First-principles data

Ba2LaNbO6 in C2/m; r2SCAN (remark: without LO-TO splitting); highest optical phonon frequency at Γ 763 1/cm